When Sn$_2$Y$_3$Si$_2$ in C2/m is calculated with r²SCAN, the reflectivity at 450 nm is 47 %, the reflectivity at 550 nm is 47 %, the reflectivity at 633 nm is 49 % and the reflectivity at 650 nm is 49 %.

We ran r²SCAN on AgIr$_5$Y$_6$ in Immm and found that its reflectivity at 450 nm is 36 %, its reflectivity at 550 nm is 47 %, its reflectivity at 633 nm is 58 % and its reflectivity at 650 nm is 60 %.

When La$_4$Sb$_2$O in I4/mmm is calculated with r2SCAN+rVV10, the reflectivity at 450 nm is 29 %, the reflectivity at 550 nm is 35 %, the reflectivity at 633 nm is 35 % and the reflectivity at 650 nm is 35 %.

We ran r²SCAN on Zn$_3$RhBa$_2$Ge$_4$ in P$\bar{4}$m2 and found that its reflectivity at 450 nm is 50 %, its reflectivity at 550 nm is 56 %, its reflectivity at 633 nm is 52 % and its reflectivity at 650 nm is 53 %.

We ran r²SCAN on Ga$_7$In$_2$ in P$\bar{3}$1m and found that its reflectivity at 450 nm is 85 %, its reflectivity at 550 nm is 82 %, its reflectivity at 633 nm is 77 % and its reflectivity at 650 nm is 76 %.

We ran r²SCAN on Y3Mg3Ir2Pt in P-62m and found that its reflectivity at 450 nm is 57 %, its reflectivity at 550 nm is 54 %, its reflectivity at 633 nm is 60 % and its reflectivity at 650 nm is 61 %.

We ran r2SCAN+rVV10 on Sc$_3$Te$_2$Se$_2$ in C2/m and found that its reflectivity at 450 nm is 33 %, its reflectivity at 550 nm is 30 %, its reflectivity at 633 nm is 28 % and its reflectivity at 650 nm is 28 %.

When Au$_4$Ag$_4$Te in I4/mmm is calculated with r²SCAN, the reflectivity at 450 nm is 61 %, the reflectivity at 550 nm is 63 %, the reflectivity at 633 nm is 63 % and the reflectivity at 650 nm is 64 %.